Simulation summary

1. Pd<sub>3</sub>In [Pm-3m], Zn<sub>In</sub>, 1 out of 8: HSE12s electronic DOS in a window of about ±0.4 eV centered on the Fermi energy 0.511 states/eV per atom
2. stishovite (SiO<sub>2</sub>), (1 0 0) facet, 8.4 Å thick film: HSE06 average distance from each atom to its closest neighbor 1.723 Å, slab thickness between the outermost nuclei 8.044 Å, minimum distance between any two atoms 1.678 Å